Simulation summary

When CaAl2SnO6 (space group R3) is calculated with MACE-MPA-0 (machine-learned potential), the lowest Γ-point phonon frequency excluding acoustic modes (imaginary reported as negative) is 166.4 cm⁻¹.
We ran PET-OMat-S (machine-learned potential) on hexagonal Pd3Cu2In (space group P-6m2) and found that its lowest Γ-point phonon frequency excluding acoustic modes (imaginary reported as negative) is 49.62 cm⁻¹.
When trigonal Ni2AgSn2 (space group P3m1) is calculated with PET-OMat-S (machine-learned potential), the lowest Γ-point phonon frequency excluding acoustic modes (imaginary reported as negative) is 86.16 cm⁻¹.
When trigonal BeMn3Te4 (space group P3m1) is calculated with SevenNet-0 (machine-learned potential) (remark: not the ground state), the lowest Γ-point phonon frequency excluding acoustic modes (imaginary reported as negative) is 25.03 cm⁻¹.
When SbGaSSe2 (space group R3m) is calculated with rVV10, the lowest Γ-point phonon frequency excluding acoustic modes (imaginary reported as negative) is 27.31 cm⁻¹.
When tetragonal CaMgZn2Al (space group I-4m2) (under biaxial strain of -0.75% in the (001) plane) is calculated with r2SCAN, the lowest Γ-point phonon frequency excluding acoustic modes (imaginary reported as negative) is 110.0 cm⁻¹.
We ran PET-OMat-S (machine-learned potential) on cubic LiRh2Al (space group Fm-3m) and found that its lowest Γ-point phonon frequency excluding acoustic modes (imaginary reported as negative) is 164.4 cm⁻¹.
We ran BEEF-vdW on YCo2Ge2 (space group I4/mmm) (+3% biaxial strain in the (001) plane) and found that its lowest Γ-point phonon frequency excluding acoustic modes (imaginary reported as negative) is 127.9 cm⁻¹.
We ran PBEsol on rhombohedral CdBe3STe3 (space group R3m) and found that its lowest Γ-point phonon frequency excluding acoustic modes (imaginary reported as negative) is 66.99 cm⁻¹, its average ε∞ is 7.587 and its orientationally averaged refractive index in the long-wavelength limit is 2.755.
We ran r2SCAN on Ti3InN (space group Pm-3m) and found that its lowest Γ-point phonon frequency excluding acoustic modes (imaginary reported as negative) is 172.2 cm⁻¹.
We ran r2SCAN on InNbO4 (space group C2/m) and found that its lowest Γ-point phonon frequency excluding acoustic modes (imaginary reported as negative) is 79.08 cm⁻¹, its average ε∞ is 4.162 and its orientationally averaged refractive index in the long-wavelength limit is 2.040.
We ran MACE-MPA-0 (machine-learned potential) on triclinic KHgBiBr3Cl3 (space group P1) and found that its lowest Γ-point phonon frequency excluding acoustic modes (imaginary reported as negative) is 20.07 cm⁻¹.